DFT results

At the hybrid DFT (HSE06) level, the (101) face of SrCuF4 in I4/mcm (terminated by F over Cu, from the bulk band edges) shows an electron affinity (EA) of 3.4 eV.